Simulation summary

PBEsol+DMFT gives the MnNi5(100) surface (space group Cmmm) (3.5-Å-thick slab) a max. long-lived d moment (PM state) of 4.009 μ_B and an instantaneous d-shell moment (maximum over sites) of 4.077 μ_B.